compound & case & functional & remark & Gibbs free energy rise ΔG (25 °C, between the two barrier-defining points of ωB97M-V) [kJ/mol] \\
\hline
reaction of H₃O⁺(aq) with the WO₃ model cluster WO₂(OH)-OWO₂OH that hydrolyzes the W–O bond & 3 further explicit waters, etchant at 1 mol/L, hydrolysis & B3LYP-D4/C-PCM & this method missed its lab check; the metal has fewer neighbors than in many solids, so may react far more easily than its film; the metal may hold too few waters; ωB97M-V's barriers on metals are below measured ones; forms with a further bridge, which can be much lower, were left out & 31.4 \\
aqueous oxidation of the Si-Si bond of SiF3-SiH2BH3⁻ (a cluster model of boron-doped silicon) by peracetic acid & 3 further explicit waters, etchant at 1 mol/L, multistep oxidation & B3LYP-D4/C-PCM & this method missed its lab check & 48.9 \\
the aqueous cleavage of the W-O bond of WO2(OH)-OWO2OH (a cluster model of WO3) by HF & 6 further explicit waters, etchant at 1 mol/L, a path on which the metal first binds the new group & B3LYP-D4/C-PCM & this method missed its lab check; the metal has fewer neighbors than in many solids, so may react far more easily than its film; the metal may hold too few waters; ωB97M-V's barriers on metals are below measured ones; forms with a further bridge, which can be much lower, were left out & 57.5 \\
reaction in water of the H₂PO₄⁻ anion with the silicon nitride model compound Si(NHSiH₃)₂(NH₂)-NHSiH₃ to break the Si–N bond & 3 further explicit waters, etchant at 1 mol/L, associative path & B3LYP-D4/C-PCM & this method missed its lab check; ωB97M-V's Si-N barriers are far below those from measured etch rates & 41.5 \\
aq. H₂SO₅ oxidation of GeH(OH)₂-SiH₃ (Ge-Si bond, SiGe cluster model) & 3 further explicit waters, etchant at 1 mol/L, its parts already together, multistep oxidation & B3LYP-D4/C-PCM & this method missed its lab check; ωB97M-V's barriers for Ge and SiGe are far above those from measured etch rates & 67.3 \\
breaking of the Ge-O bond in a cluster model of GeO₂, Ge(OGeH₃)(OH)₂-OGeH₃, by HF with H₃O⁺ participation in the aqueous phase & 3 further explicit waters, etchant at 1 mol/L, its parts already together, associative path & B3LYP-D4/C-PCM & this method missed its lab check & 22.7 \\
aqueous-phase scission of the molybdenum–oxygen bond in MoO₂(OH)-OMoO₂OH (a molecular model for MoO₃) by the OH⁻ ion & 1 further explicit water, etchant at 1 mol/L, hydrolysis & B3LYP-D4/C-PCM & this method missed its lab check; the metal has fewer neighbors than in many solids, so may react far more easily than its film; the metal may hold too few waters; with so few waters the barrier may be far off; ωB97M-V's barriers on metals are below measured ones; forms with a further bridge, which can be much lower, were left out & 32.0 \\
oxidation of the Si-Si bond in the SiGe cluster model SiF₃-Si(SiH₃)(GeH₃)₂ by aqueous H₂O₂ & 3 further explicit waters, etchant at 1 mol/L, multistep oxidation & B3LYP-D4/C-PCM & this method missed its lab check & 49.8 \\
Si–Si oxidation in Si(OH)₃–SiH(SiH₃)₂ (Si cluster model) by CH3COOOH(aq) & 3 further explicit waters, etchant at 1 mol/L, multistep oxidation & B3LYP-D4/C-PCM & this method missed its lab check & 54.8 \\
GeH₂F-SiH₃ + HO₂⁻ reaction in aqueous solution (Ge–Si bond oxidation, SiGe cluster model) & 3 further explicit waters, etchant at 1 mol/L, multistep oxidation & B3LYP-D4/C-PCM & this method missed its lab check; counts from a minimum that may not be reached; ωB97M-V's barriers for Ge and SiGe are far above those from measured etch rates & 38.6 \\
breaking of the Si-Ge bond in a cluster model of SiGe, SiH(GeH₃)₂-GeH₃, by HF with H₃O⁺ participation in the aqueous phase & 3 further explicit waters, etchant at 1 mol/L, its parts already together, direct path with no adduct & B3LYP-D4/C-PCM & this method missed its lab check; a lower path may exist; ωB97M-V's barriers for Ge and SiGe are far above those from measured etch rates & 152.6 \\
SiH(GeH₃)(OH)-GeH₃ + ClO⁻ reaction in aqueous solution (Si–Ge bond oxidation, SiGe cluster model) & 3 further explicit waters, etchant at 1 mol/L, one-step oxidation & B3LYP-D4/C-PCM & this method missed its lab check; only the oxidant's O transfer was searched, and its Cl transfer may be much faster; ωB97M-V's barriers for Ge and SiGe are far above those from measured etch rates & 49.8 \\
the aqueous oxidation of the Ge-Si bond of Ge(OH)F2-SiH3 (a cluster model of SiGe) by H2O2 & 3 further explicit waters, etchant at 1 mol/L, multistep oxidation & B3LYP-D4/C-PCM & this method missed its lab check; ωB97M-V's barriers for Ge and SiGe are far above those from measured etch rates & 70.2 \\
the aqueous cleavage of the Si-H bond of Si(OH)-H on an edge of a ten-atom cage cut from silicon and capped with H, as on a (100) face (a cluster model of silicon) by water (helped by NH3) & 3 further explicit waters, etchant at 1 mol/L, associative path & B3LYP-D4/C-PCM & this method missed its lab check; rough, as its top isn't a saddle & 94.1 \\
H₃PO₄-mediated Al–N bond scission in the AlN model cluster Al(OH)₂(H₂O)-NHAl(OH)₂(H₂O) in water & 3 further explicit waters, etchant at 1 mol/L, a path on which the metal first binds the new group & B3LYP-D4/C-PCM & this method missed its lab check; the metal has fewer neighbors than in many solids, so may react far more easily than its film; the metal may hold too few waters; ωB97M-V's barriers on metals are below measured ones; forms with a further bridge, which can be much lower, were left out & 48.3 \\
aqueous oxidation of the Ge-H bond of GeH₂(GeH₃)-H (a germanium cluster model) by H₂O₂ with NH₃ & 3 further explicit waters, etchant at 1 mol/L, its parts already together, one-step oxidation & B3LYP-D4/C-PCM & this method missed its lab check; B3LYP-D4 and ωB97M-V disagree, so the saddle may be misplaced; ωB97M-V's barriers for Ge and SiGe are far above those from measured etch rates & 121.9 \\
H₃PO₄-mediated Ge–O bond scission in the GeO₂ model cluster Ge(OH)₃-OGe(OH)₃ in water & 1 further explicit water, etchant at 1 mol/L, associative path & B3LYP-D4/C-PCM & this method missed its lab check & 48.2 \\
the aqueous cleavage of the Si-N bond of SiF3-N(SiH3)2 (a cluster model of silicon nitride) by water & 6 further explicit waters, in pure water, associative path & B3LYP-D4/C-PCM & this method missed its lab check; the vibrations don't confirm a saddle; ωB97M-V's Si-N barriers are far below those from measured etch rates & 33.9 \\
the aqueous cleavage of the Si-Cl bond of Si(SiH3)3-Cl (a cluster model of silicon after a halogen's etch) by HF & 4 further explicit waters, etchant at 1 mol/L, associative path & B3LYP-D4/C-PCM & this method missed its lab check & 55.8 \\
Si–H bond rupture in aqueous medium with F⁻ as the etching species (SiGe represented by the cluster SiH(GeH₃)(OH)–H) & 3 further explicit waters, etchant at 1 mol/L, associative path & B3LYP-D4/C-PCM & this method missed its lab check; rough, as its top isn't a saddle & 104.9 \\
the aqueous cleavage of the Si-N bond of Si(NHSiH3)(OH)2-NHSiH3 (a cluster model of silicon nitride) by F⁻ with NH4⁺ & 3 further explicit waters, etchant at 1 mol/L, its parts already together, associative path & B3LYP-D4/C-PCM & this method missed its lab check; ωB97M-V's Si-N barriers are far below those from measured etch rates & 58.5 \\
the aqueous cleavage of the Si-Si bond of Si(OH)3-SiF3 (a cluster model of silicon) by HF2⁻ & 3 further explicit waters, etchant at 1 mol/L, associative path & B3LYP-D4/C-PCM & this method missed its lab check & 30.5 \\
aq. H₂O₂ oxidation of Ga(OH)₂(H₂O)-PH₂ (Ga-P bond, GaP cluster model) & 4 further explicit waters, etchant at 1 mol/L, multistep oxidation & B3LYP-D4/C-PCM & this method missed its lab check; the metal has fewer neighbors than in many solids, so may react far more easily than its film; the metal may hold too few waters; ωB97M-V's barriers on metals are below measured ones & 84.9 \\
the aqueous cleavage of the Si-O bond of Si(CH2CH2CF3)(CH3)2-OSiH3 (a cluster model of a silylated oxide or low-k film) by acid hydrolysis with H3O⁺ & 3 further explicit waters, etchant at 1 mol/L, associative path & B3LYP-D4/C-PCM & this method missed its lab check; probably too high, as the hydronium must stay beside the bond & 108.2 \\
wet-etch step in which aqueous F⁻ breaks the Si-O bond of SiH₂(OSiH₃)-OSiH₃ (a cluster representing HSQ) & 3 further explicit waters, etchant at 1 mol/L, associative path & B3LYP-D4/C-PCM & this method missed its lab check; rough, as its top isn't a saddle & 78.5 \\
aqueous-phase Ge–O bond scission in the cluster model Ge(GeH₃)₂(OH)–OGeH₃ of native GeOx, etchant HF₂⁻ & 3 further explicit waters, etchant at 1 mol/L, associative path & B3LYP-D4/C-PCM & this method missed its lab check & 42.7 \\
breaking of the Si–H bond in SiH(OH)₂-H by aqueous HF₂⁻ & 3 further explicit waters, etchant at 1 mol/L, associative path & B3LYP-D4/C-PCM & this method missed its lab check & 67.8 \\
Si–Si bond scission by HF₂⁻ in water for the silicon model cluster SiF₃–Si(OH)₃ & 3 further explicit waters, etchant at 1 mol/L, associative path & B3LYP-D4/C-PCM & this method missed its lab check & 77.8 \\
aq. Cl₂ oxidation of SiH₂(GeH₃)-GeH₃ (Si-Ge bond, SiGe cluster model) & 3 further explicit waters, etchant at 1 mol/L, one-step oxidation & B3LYP-D4/C-PCM & this method missed its lab check; ωB97M-V's barriers for Ge and SiGe are far above those from measured etch rates & 83.6 \\
aqueous H₂O₂ oxidation, with HF participating, of the Ge–Si bond in a cluster mimicking SiGe (GeH₂(OH)-SiH₃) & 3 further explicit waters, etchant at 1 mol/L, its parts already together, multistep oxidation & B3LYP-D4/C-PCM & this method missed its lab check; ωB97M-V's barriers for Ge and SiGe are far above those from measured etch rates & 69.1 \\
aqueous cleavage of the Si-O bond of Si-OH at a corner of the cube Si8O12, whose other corners bear H (a cluster model of SiO2) by OH⁻ & 3 further explicit waters, etchant at 1 mol/L, associative path & B3LYP-D4/C-PCM & this method missed its lab check & 76.2 \\
the aqueous cleavage of the Si-O bond of SiF3-OSiH3 (a cluster model of SiO2) by acid hydrolysis with H3O⁺ & 4 further explicit waters, etchant at 1 mol/L, associative path & B3LYP-D4/C-PCM & this method missed its lab check; probably too high, as the hydronium must stay beside the bond & 55.7 \\